At the GGA-PBE level, Sn2CdTe3 (P-3m1) (using the Sn2GeTe3 cell parameters) shows a mean distance to the nearest neighbour of 3.111 Å and a mean distance from the Cd site to its 6 nearest neighbours of 3.061 Å.
At the r²SCAN level, HgS (F-43m) (using the HgSe cell parameters) shows a mean distance to the nearest neighbour of 2.682 Å and a mean distance from the S site to its 4 nearest neighbours of 2.682 Å.
At the r²SCAN level, Zn3CdS2SeTe (Cm) (+1.5% biaxial (001) strain at constant perpendicular cell length) shows a mean distance to the nearest neighbour of 2.451 Å, a shortest distance from Te to its first shell of neighbours of 2.599 Å and a longest distance from Te to its first shell of neighbours of 2.747 Å.
According to GGA-PBEsol, KErH2 (P-3m1) (using the KLaH2 cell parameters) has a mean distance to the nearest neighbour of 2.530 Å and a mean distance from the Er site to its 6 nearest neighbours of 2.293 Å.
According to GGA-PBEsol, epsilon-Bi2O3 (Pccn) (+1% biaxial strain in the (100) plane, other dimensions held) has a mean distance to the nearest neighbour of 2.130 Å, a shortest distance from Bi to its first shell of neighbours of 2.110 Å and a longest distance from Bi to its first shell of neighbours of 2.554 Å.
At the r²SCAN level, YLuTa2O8 (C2) (+2.4% biaxial strain in the (001) plane, other dimensions held) shows a mean distance to the nearest neighbour of 1.970 Å, a shortest distance from Y to its first shell of neighbours of 2.332 Å and a longest distance from Y to its first shell of neighbours of 2.490 Å.
According to GGA-PBEsol, SrAlGe (P-6m2) (using the BaAlGe cell parameters) has a mean distance to the nearest neighbour of 2.855 Å and a mean distance from the Sr site to its 12 nearest neighbours of 3.561 Å.
At the LDA level, Ba6GeSnO2 (P4/mmm) (using the Ba6PbSnO2 cell parameters) shows a mean distance to the nearest neighbour of 2.905 Å and a mean distance from the Ge site to its 12 nearest neighbours of 3.780 Å.
According to GGA-PBEsol, MoH (P4_2/mmc) (using the TiH cell parameters) has a mean distance to the nearest neighbour of 1.849 Å and a mean distance from the Mo site to its 4 nearest neighbours of 1.849 Å.
At the GGA-PBEsol level, Pt2GeSi (Pmc2_1) (+2% biaxial (001) strain at constant perpendicular cell length) shows a mean distance to the nearest neighbour of 2.449 Å, a shortest distance from Si to its first shell of neighbours of 2.402 Å and a longest distance from Si to its first shell of neighbours of 3.010 Å.
According to GGA-PBEsol, CuPt-ordered InGaAs2 (+1.5% strain along the [0001] axis, no transverse cell relaxation) has a mean distance to the nearest neighbour of 2.522 Å, a shortest distance from In to its first shell of neighbours of 2.598 Å and a longest distance from In to its first shell of neighbours of 2.656 Å.
According to GGA-PBEsol, VN (Fm-3m) (on the lattice of NbN) has a mean distance to the nearest neighbour of 2.189 Å and a mean distance from the V site to its 6 nearest neighbours of 2.189 Å.
At the r²SCAN+D3(BJ) level, SnBr4 (P2_1/c) (under +2.25% shear between [010] and [001]) shows a mean distance to the nearest neighbour of 2.455 Å, a shortest distance from Sn to its first shell of neighbours of 2.451 Å and a longest distance from Sn to its first shell of neighbours of 2.458 Å.
At the GGA-PBE level, HfSnS4 (Cmmm) (+2% biaxial (001) strain at constant perpendicular cell length) shows a mean distance to the nearest neighbour of 2.535 Å, a shortest distance from Hf to its first shell of neighbours of 2.522 Å and a longest distance from Hf to its first shell of neighbours of 2.645 Å.
At the GGA-PBE level, L10 PtPd (P4/mmm) (+1.5% biaxial strain in the (001) plane, other dimensions held) shows a mean distance to the nearest neighbour of 2.812 Å, a shortest distance from Pt to its first shell of neighbours of 2.812 Å and a longest distance from Pt to its first shell of neighbours of 2.835 Å.
At the GGA-PBE level, Sn2CdSe3 (P-3m1) (using the Sn2GeSe3 cell parameters) shows a mean distance to the nearest neighbour of 2.942 Å and a mean distance from the Cd site to its 6 nearest neighbours of 2.884 Å.
At the GGA-PBEsol level, LiAu6Cd (P4/mmm) (under +4.5% shear between [110] and [001]) shows a mean distance to the nearest neighbour of 2.797 Å, a shortest distance from Li to its first shell of neighbours of 2.772 Å and a longest distance from Li to its first shell of neighbours of 2.870 Å.
At the PBE+D3(BJ) level, Bi2OSCl2 (P-4m2) (on the lattice of Bi2OSBr2) shows a mean distance to the nearest neighbour of 2.803 Å and a mean distance from the Cl site to its 13 nearest neighbours of 3.510 Å.
At the GGA-PBE level, Al3Fe (Pm-3m) (-3.6% biaxial (110) strain at constant perpendicular cell length) (remark: doubtful) shows a mean distance to the nearest neighbour of 2.587 Å, a shortest distance from Fe to its first shell of neighbours of 2.587 Å and a longest distance from Fe to its first shell of neighbours of 2.684 Å.
At the GGA-PBEsol level, ZrSiO4 (F-43m) (on the lattice of GeSiO4) shows a mean distance to the nearest neighbour of 1.569 Å and a mean distance from the Zr site to its 4 nearest neighbours of 1.806 Å.
According to GGA-PBE, Gd2O2Te (I4/mmm) (on the lattice of La2O2Te) has a mean distance to the nearest neighbour of 2.603 Å and a mean distance from the Gd site to its 4 nearest neighbours of 2.338 Å.
At the GGA-PBE level, BaMgB8 (Pmn2_1) (using the CaMgB8 cell parameters) shows a mean distance to the nearest neighbour of 1.870 Å and a mean distance from the Ba site to its 15 nearest neighbours of 2.805 Å.
According to GGA-PBEsol, Sr2HfRuO6 (I4/m) (+2% biaxial (100) strain at constant perpendicular cell length) has a mean distance to the nearest neighbour of 2.137 Å, a shortest distance from Hf to its first shell of neighbours of 2.060 Å and a longest distance from Hf to its first shell of neighbours of 2.083 Å.
According to GGA-PBEsol, CaSi2 (P6/mmm) (using the BaSi2 cell parameters) has a mean distance to the nearest neighbour of 2.721 Å and a mean distance from the Ca site to its 12 nearest neighbours of 3.441 Å.